DFT results

## clean (0001) surface of ruthenium, C atom (bonded to 2 C and N, and to Ru of the surface; C-C 1.42 to 1.44 Å, C-N 1.42 Å, C-surface Ru 2.35 Å) of intact adsorbed benzotriazole, at a coverage of 0.99/nm²
r2SCAN on r2SCAN+rVV10 geometries results
Bader charge of C (ground state): 0.23 e
Bader charge of C (with the core hole, counting its charge): -0.84 e
adsorbate's gain of Bader electrons with the core hole (which overstates the charge transfer): 0.94

## α-cristobalite SiO$_{2}$(101) with 4.9 Q³ silanols/nm², C atom (in C8H14HfNO; bonded to 3 H and O) of the adsorbed product of the step O-Hf(C5H5)(NMe2)2* + MeOH → O-Hf(C5H5)(NMe2)(OMe)* + HNMe2 (earlier: HfCp(NMe2)3 binds at O-H and loses NMe2 as HNMe2), at a coverage of 0.61/nm²
r2SCAN on r2SCAN+rVV10 geometries results
remark: the product may have lower forms
Bader charge of C (ground state): 0.56 e
Bader charge of C (with the core hole, counting its charge): -0.55 e
adsorbate's gain of Bader electrons with the core hole (which overstates the charge transfer): 0.08